Substitutional Co on the Al site in ordered AgAlSe1.5Te0.5 (space group C2) (25% Co) was studied in SCAN, where its net spin magnetization integrated over the cell equals 2 Bohr magnetons and its largest local magnetic moment (spin contribution) equals 2.214 Bohr magnetons. Li on a lattice site (site 2 of 2) in S (space group P32) (1 in 27) was studied in LDA, where its net spin magnetization integrated over the cell equals 0.962 Bohr magnetons and its largest local magnetic moment (spin contribution) equals 0.158 Bohr magnetons.